Computed values

- gas-phase formation of ScBr$_{2}$Cl and SiBrCl$_{3}$ from ScBr$_{3}$ and SiCl$_{4}$ via ligand exchange: transition-state theory with Eckart tunneling on r2SCAN-D4//ωB97X-D3(BJ) (remark: not checked against measurements) log10(k$_{∞}$/cm³ molecule⁻¹ s⁻¹) at 100 °C -21.1, log10(k$_{∞}$/cm³ molecule⁻¹ s⁻¹) at 200 °C -19.7, log10(k$_{∞}$/cm³ molecule⁻¹ s⁻¹) at 300 °C -18.9, log10(k$_{∞}$/cm³ molecule⁻¹ s⁻¹) at 400 °C -18.2
- gas-phase oxidative addition Rh(MeCp) + CH4 → RhH(MeCp)(CH3): transition-state theory with Eckart tunneling on ωB97M-V//ωB97X-D3(BJ) (remark: this method missed its lab check on rates; needs a change of spin, so may be far slower; may be far slower at low pressure) log10 k (k in cm³ molecule⁻¹ s⁻¹, 100 °C, singlet path, high-pressure limit) -15.1, log10 k (k in cm³ molecule⁻¹ s⁻¹, 200 °C, singlet path, high-pressure limit) -14.8, log10 k (k in cm³ molecule⁻¹ s⁻¹, 300 °C, singlet path, high-pressure limit) -14.5, log10 k (k in cm³ molecule⁻¹ s⁻¹, 400 °C, singlet path, high-pressure limit) -14.2
- gas-phase reaction Ga(C$_{2}$H$_{5}$)$_{2}$F + HF → Ga(C$_{2}$H$_{5}$)F$_{2}$ + C$_{2}$H$_{6}$: transition-state theory with Eckart tunneling on PW6B95-D3(BJ)//ωB97X-D3(BJ) (remark: the same calculation in ωB97M-V missed its lab check on rates) log10(k$_{∞}$/cm³ molecule⁻¹ s⁻¹) at 100 °C -17.1, log10(k$_{∞}$/cm³ molecule⁻¹ s⁻¹) at 200 °C -16.3, log10(k$_{∞}$/cm³ molecule⁻¹ s⁻¹) at 300 °C -15.7, log10(k$_{∞}$/cm³ molecule⁻¹ s⁻¹) at 400 °C -15.2
- gas-phase abstraction WH2Cp2 + Br → WHCp2 + HBr: transition-state theory with Eckart tunneling on PBE0-D3(BJ)//ωB97X-D3(BJ) (remark: not checked against measurements; in ωB97M-V at 300 °C it's limited by collisions, so only an upper bound; overstated, as the saddle lies below the reactants; strong spin-orbit coupling is left out) log10(k$_{∞}$/cm³ molecule⁻¹ s⁻¹) at 100 °C -9.6, log10(k$_{∞}$/cm³ molecule⁻¹ s⁻¹) at 200 °C -9.5, log10(k$_{∞}$/cm³ molecule⁻¹ s⁻¹) at 300 °C -9.5, log10(k$_{∞}$/cm³ molecule⁻¹ s⁻¹) at 400 °C -9.4
- ScBr$_{2}$ + GeH$_{3}$Br abstraction channel of the gas-phase ScBr$_{3}$ + GeH$_{3}$ reaction: transition-state theory with Eckart tunneling on PBE0-D3(BJ)//ωB97X-D3(BJ) (remark: not checked against measurements; in ωB97M-V at 300 °C it's limited by the products' separation, so only an upper bound; a lower saddle may exist; overstated, as the saddle lies below the reactants) log10(k$_{∞}$/cm³ molecule⁻¹ s⁻¹) at 100 °C -20.6, log10(k$_{∞}$/cm³ molecule⁻¹ s⁻¹) at 200 °C -18.3, log10(k$_{∞}$/cm³ molecule⁻¹ s⁻¹) at 300 °C -16.7, log10(k$_{∞}$/cm³ molecule⁻¹ s⁻¹) at 400 °C -15.6
- gas-phase reaction Al(CH$_{3}$)$_{2}$Cl + CH$_{3}$CH$_{2}$OH → Al(CH$_{3}$CH$_{2}$O)(CH$_{3}$)Cl + CH$_{4}$: transition-state theory with Eckart tunneling on CCSD(T)//ωB97X-D3(BJ) (remark: the same calculation in ωB97M-V missed its lab check on rates; overstated, as the saddle lies below the reactants) log10(k$_{∞}$/cm³ molecule⁻¹ s⁻¹) at 100 °C -12.5, log10(k$_{∞}$/cm³ molecule⁻¹ s⁻¹) at 200 °C -13.0, log10(k$_{∞}$/cm³ molecule⁻¹ s⁻¹) at 300 °C -13.3, log10(k$_{∞}$/cm³ molecule⁻¹ s⁻¹) at 400 °C -13.5
- homogeneous gas-phase protolytic reaction between RuCl2(CO)3 and N2H4 producing Ru(NH2NH)Cl(CO)3 and HCl: transition-state theory with Eckart tunneling on CCSD(T)//ωB97X-D3(BJ) (remark: the same calculation in ωB97M-V missed its lab check on rates; overstated, as the saddle lies below the reactants; the pair may be trapped as a complex; its basis overbinds saddles with such heavy atoms, so the barrier is probably too low) log10(k$_{∞}$/cm³ molecule⁻¹ s⁻¹) at 100 °C -11.5, log10(k$_{∞}$/cm³ molecule⁻¹ s⁻¹) at 200 °C -12.2, log10(k$_{∞}$/cm³ molecule⁻¹ s⁻¹) at 300 °C -12.6, log10(k$_{∞}$/cm³ molecule⁻¹ s⁻¹) at 400 °C -12.9
- gas-phase silylation reaction MoOCl$_{3}$ + SiH$_{2}$Cl$_{2}$ → MoO(SiHCl$_{2}$)Cl$_{2}$ + HCl: transition-state theory with Eckart tunneling on ωB97M-V//ωB97X-D3(BJ) (remark: not checked against measurements) log10(k$_{∞}$/cm³ molecule⁻¹ s⁻¹) at 100 °C -31.5, log10(k$_{∞}$/cm³ molecule⁻¹ s⁻¹) at 200 °C -28.0, log10(k$_{∞}$/cm³ molecule⁻¹ s⁻¹) at 300 °C -25.7, log10(k$_{∞}$/cm³ molecule⁻¹ s⁻¹) at 400 °C -24.1
- gas-phase oxidative addition of CH$_{3}$CH$_{2}$I to RhH(CO)$_{3}$ to form RhH(C$_{2}$H$_{5}$)I(CO)$_{3}$: transition-state theory with Eckart tunneling on ωB97M-V//ωB97X-D3(BJ) (remark: this method missed its lab check on rates; may be far slower at low pressure; backside and radical paths weren't searched) log10(k$_{∞}$/cm³ molecule⁻¹ s⁻¹) at 100 °C -32.0, log10(k$_{∞}$/cm³ molecule⁻¹ s⁻¹) at 200 °C -28.5, log10(k$_{∞}$/cm³ molecule⁻¹ s⁻¹) at 300 °C -26.2, log10(k$_{∞}$/cm³ molecule⁻¹ s⁻¹) at 400 °C -24.5
- gas-phase oxidative addition of HI at Rh(hfac)(CO)$_{2}$ to form RhH(hfac)I(CO)$_{2}$, hfac: hexafluoroacetylacetonate: transition-state theory with Eckart tunneling on r2SCAN-D4//ωB97X-D3(BJ) (remark: the same calculation in ωB97M-V missed its lab check on rates; may be far slower at low pressure) log10(k$_{∞}$/cm³ molecule⁻¹ s⁻¹) at 100 °C -16.8, log10(k$_{∞}$/cm³ molecule⁻¹ s⁻¹) at 200 °C -16.2, log10(k$_{∞}$/cm³ molecule⁻¹ s⁻¹) at 300 °C -15.8, log10(k$_{∞}$/cm³ molecule⁻¹ s⁻¹) at 400 °C -15.4
- the gas-phase protolysis Rh(CH2CHCHCH2)Cp + CH3SH → Rh(CH2CHCHCH2)(CH3S) + CpH: transition-state theory with Eckart tunneling on PBE0-D3(BJ)//ωB97X-D3(BJ) (remark: the same calculation in ωB97M-V missed its lab check on rates; part of the path wasn't followed, so the barrier may be higher) log10(k$_{∞}$/cm³ molecule⁻¹ s⁻¹) at 100 °C -26.0, log10(k$_{∞}$/cm³ molecule⁻¹ s⁻¹) at 200 °C -23.3, log10(k$_{∞}$/cm³ molecule⁻¹ s⁻¹) at 300 °C -21.7, log10(k$_{∞}$/cm³ molecule⁻¹ s⁻¹) at 400 °C -20.6
- gas-phase protolysis Rh(EtCp)(chd) + HCOOH → Rh(HCOO)(chd) + EtCpH, EtCpH: 1-ethylcyclopentadiene, chd: 1,3-cyclohexadiene: transition-state theory with Eckart tunneling on r2SCAN-D4//ωB97X-D3(BJ) (remark: the same calculation in ωB97M-V missed its lab check on rates) log10(k$_{∞}$/cm³ molecule⁻¹ s⁻¹) at 100 °C -27.4, log10(k$_{∞}$/cm³ molecule⁻¹ s⁻¹) at 200 °C -24.8, log10(k$_{∞}$/cm³ molecule⁻¹ s⁻¹) at 300 °C -23.0, log10(k$_{∞}$/cm³ molecule⁻¹ s⁻¹) at 400 °C -21.7
- gas-phase reaction Rh(Me-amd)(CO)$_{2}$ + Br → Rh(CH$_{3}$NC(CH$_{2}$)NCH$_{3}$)(CO)$_{2}$ + HBr, Me-amd: N,N'-dimethylacetamidinate: transition-state theory with Eckart tunneling on PW6B95-D3(BJ)//ωB97X-D3(BJ) (remark: not checked against measurements; the pair may be trapped as a complex) log10(k$_{∞}$/cm³ molecule⁻¹ s⁻¹) at 100 °C -16.9, log10(k$_{∞}$/cm³ molecule⁻¹ s⁻¹) at 200 °C -15.9, log10(k$_{∞}$/cm³ molecule⁻¹ s⁻¹) at 300 °C -15.2, log10(k$_{∞}$/cm³ molecule⁻¹ s⁻¹) at 400 °C -14.7
- the gas-phase oxidative addition Rh(CH2CHCH2)(CO) + CH3OH → RhH(CH2CHCH2)(CH3O)(CO): transition-state theory with Eckart tunneling on CCSD(T)//ωB97X-D3(BJ) (remark: the same calculation in ωB97M-V missed its lab check on rates; may be far slower at low pressure; its basis overbinds saddles with such heavy atoms, so the barrier is probably too low) log10(k$_{∞}$/cm³ molecule⁻¹ s⁻¹) at 100 °C -19.8, log10(k$_{∞}$/cm³ molecule⁻¹ s⁻¹) at 200 °C -18.7, log10(k$_{∞}$/cm³ molecule⁻¹ s⁻¹) at 300 °C -18.0, log10(k$_{∞}$/cm³ molecule⁻¹ s⁻¹) at 400 °C -17.4
- gas-phase reaction TaI$_{5}$ + CH$_{3}$SH → Ta(CH$_{3}$S)I$_{4}$ + HI: transition-state theory with Eckart tunneling on ωB97M-V//ωB97X-D3(BJ) (remark: this method missed its lab check on rates) log10(k$_{∞}$/cm³ molecule⁻¹ s⁻¹) at 100 °C -18.1, log10(k$_{∞}$/cm³ molecule⁻¹ s⁻¹) at 200 °C -17.3, log10(k$_{∞}$/cm³ molecule⁻¹ s⁻¹) at 300 °C -16.8, log10(k$_{∞}$/cm³ molecule⁻¹ s⁻¹) at 400 °C -16.4
- gas-phase reaction Si(CH$_{3}$)$_{3}$(OCH$_{3}$) + CH$_{3}$OH → Si(CH$_{3}$)$_{2}$(OCH$_{3}$)$_{2}$ + CH$_{4}$: transition-state theory with Eckart tunneling on PBE0-D3(BJ)//ωB97X-D3(BJ) (remark: the same calculation in ωB97M-V missed its lab check on rates) log10(k$_{∞}$/cm³ molecule⁻¹ s⁻¹) at 100 °C -37.5, log10(k$_{∞}$/cm³ molecule⁻¹ s⁻¹) at 200 °C -32.7, log10(k$_{∞}$/cm³ molecule⁻¹ s⁻¹) at 300 °C -29.6, log10(k$_{∞}$/cm³ molecule⁻¹ s⁻¹) at 400 °C -27.4
- the gas-phase ligand exchange Ti(N(CH3)2)3Cp + AlCl3 → Ti(N(CH3)2)2CpCl + Al(N(CH3)2)Cl2: transition-state theory with Eckart tunneling on PW6B95-D3(BJ)//ωB97X-D3(BJ) (remark: not checked against measurements; in ωB97M-V at 300 °C it's limited by collisions, so only an upper bound; overstated, as the saddle lies below the reactants) log10(k$_{∞}$/cm³ molecule⁻¹ s⁻¹) at 100 °C -9.6, log10(k$_{∞}$/cm³ molecule⁻¹ s⁻¹) at 200 °C -9.6, log10(k$_{∞}$/cm³ molecule⁻¹ s⁻¹) at 300 °C -9.5, log10(k$_{∞}$/cm³ molecule⁻¹ s⁻¹) at 400 °C -9.5
- the gas-phase protolysis MoCl3F3 + HCl → MoCl4F2 + HF: transition-state theory with Eckart tunneling on PW6B95-D3(BJ)//ωB97X-D3(BJ) (remark: the same calculation in ωB97M-V missed its lab check on rates) log10(k$_{∞}$/cm³ molecule⁻¹ s⁻¹) at 100 °C -24.5, log10(k$_{∞}$/cm³ molecule⁻¹ s⁻¹) at 200 °C -22.2, log10(k$_{∞}$/cm³ molecule⁻¹ s⁻¹) at 300 °C -20.7, log10(k$_{∞}$/cm³ molecule⁻¹ s⁻¹) at 400 °C -19.6
- the gas-phase oxidative addition Pt(CH2CHCH2)2 + CH4 → PtH(CH2CHCH2)2(CH3): transition-state theory with Eckart tunneling on CCSD(T)//ωB97X-D3(BJ) (remark: the same calculation in ωB97M-V missed its lab check on rates; may be far slower at low pressure; its basis overbinds saddles with such heavy atoms, so the barrier is probably too low) log10(k$_{∞}$/cm³ molecule⁻¹ s⁻¹) at 100 °C -37.1, log10(k$_{∞}$/cm³ molecule⁻¹ s⁻¹) at 200 °C -31.9, log10(k$_{∞}$/cm³ molecule⁻¹ s⁻¹) at 300 °C -28.4, log10(k$_{∞}$/cm³ molecule⁻¹ s⁻¹) at 400 °C -26.0
- the gas-phase ligand exchange BBr3 + SiCl(CH3)3 → BBr2Cl + SiBr(CH3)3: transition-state theory with Eckart tunneling on PBE0-D3(BJ)//ωB97X-D3(BJ) (remark: not checked against measurements) log10(k$_{∞}$/cm³ molecule⁻¹ s⁻¹) at 100 °C -28.4, log10(k$_{∞}$/cm³ molecule⁻¹ s⁻¹) at 200 °C -25.6, log10(k$_{∞}$/cm³ molecule⁻¹ s⁻¹) at 300 °C -23.8, log10(k$_{∞}$/cm³ molecule⁻¹ s⁻¹) at 400 °C -22.4
- the gas-phase protolysis Ta(CH3)3Cl2 + CH3SH → Ta(CH3S)(CH3)3Cl + HCl: transition-state theory with Eckart tunneling on PBE0-D3(BJ)//ωB97X-D3(BJ) (remark: the same calculation in ωB97M-V missed its lab check on rates) log10(k$_{∞}$/cm³ molecule⁻¹ s⁻¹) at 100 °C -24.3, log10(k$_{∞}$/cm³ molecule⁻¹ s⁻¹) at 200 °C -22.1, log10(k$_{∞}$/cm³ molecule⁻¹ s⁻¹) at 300 °C -20.7, log10(k$_{∞}$/cm³ molecule⁻¹ s⁻¹) at 400 °C -19.6
- gas-phase reaction Pt(CH$_{3}$)(NH$_{2}$)(CO)$_{2}$ + NH$_{3}$ → Pt(NH$_{2}$)$_{2}$(CO)$_{2}$ + CH$_{4}$: transition-state theory with Eckart tunneling on r2SCAN-D4//ωB97X-D3(BJ) (remark: the same calculation in ωB97M-V missed its lab check on rates) log10(k$_{∞}$/cm³ molecule⁻¹ s⁻¹) at 100 °C -39.3, log10(k$_{∞}$/cm³ molecule⁻¹ s⁻¹) at 200 °C -34.0, log10(k$_{∞}$/cm³ molecule⁻¹ s⁻¹) at 300 °C -30.4, log10(k$_{∞}$/cm³ molecule⁻¹ s⁻¹) at 400 °C -27.9
- the gas-phase protolysis Ni(CH2CHCH2)Cp + HN(CH3)2 → Ni(N(CH3)2)Cp + CH3CHCH2: transition-state theory with Eckart tunneling on ωB97M-V//ωB97X-D3(BJ) (remark: this method missed its lab check on rates; needs a change of spin, so may be far slower) log10 k (k in cm³ molecule⁻¹ s⁻¹, 100 °C, triplet path, high-pressure limit) -25.4, log10 k (k in cm³ molecule⁻¹ s⁻¹, 200 °C, triplet path, high-pressure limit) -23.0, log10 k (k in cm³ molecule⁻¹ s⁻¹, 300 °C, triplet path, high-pressure limit) -21.3, log10 k (k in cm³ molecule⁻¹ s⁻¹, 400 °C, triplet path, high-pressure limit) -20.1
- gas-phase oxygen transfer Rh(hfac)(CO) + N2O → RhO(hfac)(CO) + N2, hfac: hexafluoroacetylacetonate: transition-state theory with Eckart tunneling on ωB97M-V//ωB97X-D3(BJ) (remark: this method missed its lab check on rates; needs a change of spin, so may be far slower; a far lower saddle may exist) log10 k (k in cm³ molecule⁻¹ s⁻¹, 100 °C, singlet path, high-pressure limit) -21.2, log10 k (k in cm³ molecule⁻¹ s⁻¹, 200 °C, singlet path, high-pressure limit) -19.5, log10 k (k in cm³ molecule⁻¹ s⁻¹, 300 °C, singlet path, high-pressure limit) -18.4, log10 k (k in cm³ molecule⁻¹ s⁻¹, 400 °C, singlet path, high-pressure limit) -17.6